Computed values

crystal	symmetry	case	functional	result
In3SbSe3	Pnma	(111) surface	r²SCAN+rVV10	surface energy 0.57 J/m2
GdTaO₄	C2/c	(010) slab	HSE06, as a correction to r²SCAN	electron affinity by HSE06 2.73 eV; ionisation energy by HSE06 8.48 eV
Ru2Ga2Al	I4/mmm	(001) surface	r2SCAN	surface energy 0.91 J/m2
CsLaTe₂	C2/m	-	r²SCAN+rVV10	calculated band gap 1.81 eV
RbB₄CN₃	Cmcm	-	r2SCAN	formation energy -1.01 eV/atom
MgCdZn₂Se₄	I4̄2m	-	r²SCAN+rVV10	shear modulus 21 GPa; Young's modulus 56 GPa
Fe₄CoGa₂	R3̄m	-	r2SCAN	bulk modulus 149 GPa
MgHf₂N₂	R3̄m	-	r2SCAN	density 9.95 g/cm³; energy above competing phases 102 meV/atom; cohesive energy 6.23 eV/atom; states at Fermi level 0.27 per eV per atom